fluorinated (0001)-oriented α-Al2O3 slab with 15.3 F atoms per nm² in bridging positions, surface F atom (bonded to Si of the adsorbate; 2.2 Å above the adsorbate-free surface's top heavy atom) beside reacted SiH2 (turned into FH2Si (with F from the slab, on Al)), surface coverage 0.73 nm⁻²
functional: r2SCAN on r2SCAN+rVV10 geometries
remark: other products may be lower
Bader charge on F in the ground state: -0.85 e
Bader charge on F in the core-hole state, including the charge of the hole: -0.02 e

fluorinated m-HfO2(-111) at a coverage of 18.3 F atoms nm⁻², surface F atom (bonded to 2 Hf; 0.3 Å below the adsorbate-free surface's top heavy atom; one of 3 alike) beside intact adsorbed SiMe3(NMe2), surface coverage 0.76 nm⁻²
functional: r2SCAN on r2SCAN+rVV10 geometries
remark: the surface is metastable, as it has a lower form; a bond of the surface opens
Bader charge on F in the ground state: -0.74 e
Bader charge on F in the core-hole state, including the charge of the hole: 0.00 e
range of initial-state F 1s core-level shifts among like atoms (max − min): 0.42 eV

α-cristobalite SiO2 (101) with a trimethylsiloxy grafting density of 2.4 nm⁻² and a surface OH density of 2.4 nm⁻², F atom (bonded to Si of the surface; one of 2 alike) of reacted ClF3 (split into CH3Cl (with CH3 from the slab, with no bond to the surface), CH3F (with CH3 from the slab, with no bond to the surface) and 2 × F (on Si)), surface coverage 0.61 nm⁻²
functional: r2SCAN on r2SCAN+rVV10 geometries
remark: one of several forms of this termination; other products may be lower
Bader charge on F in the ground state: -0.86 e
Bader charge on F in the core-hole state, including the charge of the hole: -0.04 e
Bader electron gain ΔN of the adsorbate in response to core ionization (overestimates the transferred charge): 0.19
range of initial-state F 1s core-level shifts among like atoms (max − min): 0.14 eV